Computed values

- Nd2CoMnO6 [P21/c]: r²SCAN+U number of electrons in occupied 5d states per Nd atom 1.2, mean energy of the filled neodymium 5d states measured from the valence band edge -3.41 eV, number of electrons in occupied 3d states per Co atom 7.1, mean energy of the filled cobalt 3d states measured from the valence band edge -2.75 eV, number of electrons in occupied 3d states per Mn atom 4.8, mean energy of the filled manganese 3d states measured from the valence band edge -4.23 eV
- Ti2IrGa [Cmmm]: r²SCAN ρλ along the worst axis 20.3 ×10⁻¹⁶ Ω m²
- RbYSe2 [R-3m]: r²SCAN+rVV10 energy separation between the two highest valence bands 0.00 eV
- Mo3NiPtN [P213]: r²SCAN Vzz at the Mo nucleus -6.16 ×10²¹ V/m², Mo quadrupolar asymmetry parameter ηQ 0.99, Mo NQCC (absolute value) 3.27 MHz, maximum molybdenum nuclear quadrupole resonance (NQR) frequency 0.867 MHz, Vzz at the Ni nucleus 1.04 ×10²¹ V/m², Ni quadrupolar asymmetry parameter ηQ 0.00
- Cu2InSnSe4 [I-42m]: r²SCAN+rVV10 dNN(Cu–Se) 2.42 angstrom, dNN(In–Se) 2.61 angstrom, dNN(Sn–Se) 2.73 angstrom
- Cu2PuO2(PO4)2 [C2/m]: r²SCAN+U magnitude of ms(Cu) with SOC 0.74 μ_B, magnitude of ms(Pu) with SOC 1.54 μ_B
- CuNi2(PO4)2 [P21/c]: r²SCAN+U B0 106 GPa
- La4AuBr5 [C2/m]: r²SCAN+rVV10 wavelength at the reflectance minimum 520 nm, reflectance at the dip 13 %
- PdSe2Cl6 [C2/c]: r²SCAN+rVV10 shifted to the HSE06 gap n (λ = 589 nm, E at 28° to c) 2.20, refractive index nb at 589 nm 2.37, principal refractive index at 589 nm (18° from a) 2.48
- Mn2Fe5 [P-1]: r²SCAN number of electrons in occupied 3d states per Mn atom 5.7, EF-referenced center of mass of the occupied Mn 3d partial DOS -2.87 eV, number of electrons in occupied 3d states per Fe atom 6.8, EF-referenced center of mass of the occupied Fe 3d partial DOS -2.56 eV
- KHgRhF6 [Imma]: r²SCAN dNN(Rh–F) 1.97 angstrom, dNN(Hg–F) 2.22 angstrom, dNN(K–F) 2.77 angstrom
- Y3MgRhIr2Sn2 [Amm2]: r²SCAN abs. cross section per particle volume (small sphere in water, 400–700 nm) 15 μm²/μm³, abs. cross section per particle volume (small sphere in water, 700–1350 nm) 6.0 μm²/μm³